Calculated properties

[HSE06 on r²SCAN geometries] amorphous multicomponent oxide with In, Ga and Zn cations in a mole ratio of 2:2:1, O atom (bonded to 2 In and 1 Ga at 1.95 to 2.13 Å), defect-free, melt-quenched sample 8 (remark: such values missed their lab check; a learned potential made the glass): C_Q(¹⁷O) = 3.27 MHz
[LAK on r²SCAN geometries] amorphous Ga-Zn oxide (Ga:Zn = 1:1), O atom (bonded to 2 Ga and 1 Zn; 3.30 Å from the defect) at an O vacancy (charge +2; the missing O was bonded to 1 Ga and 3 Zn; nearest metals Ga at 2.5 Å, Zn at 2.6 Å, Zn at 2.7 Å, Zn at 2.8 Å and Ga at 3.6 Å) (remark: such values missed their lab check; a learned potential made the glass; includes a lasting rearrangement of the glass; the sign means little, as η is near 1): C_Q(¹⁷O) = -4.30 MHz
[r2SCAN meta-GGA] indium zinc oxide (amorphous, 1 In per 5 Zn), O atom (bonded to 1 In and 3 Zn; 2.47 Å from the defect) at interstitial H (charge +1; as a hydroxyl; nearest metals Zn at 2.4 Å, Zn at 2.4 Å, Zn at 2.6 Å, Zn at 2.7 Å and Zn at 2.7 Å) (remark: such values missed their lab check; a learned potential made the glass): C_Q(¹⁷O) = 2.98 MHz, EFG asymmetry parameter η = 0.78
[LAK on r²SCAN geometries] amorphous multicomponent oxide with In, Ga and Zn cations in a mole ratio of 1:3:2, O atom (bonded to 3 Ga; 2.82 Å from the defect) at an O vacancy holding one H (charge -1; as H on metal; the missing O was bonded to 3 Ga; nearest metals Ga at 1.6 Å, Ga at 1.8 Å, Ga at 2.1 Å, Ga at 3.4 Å and Ga at 3.6 Å) (remark: such values missed their lab check; a learned potential made the glass; metals trap two of the electrons, and in HSE06 such forms are almost never as stable as charge +1; the sign means little, as η is near 1): C_Q(¹⁷O) = -4.09 MHz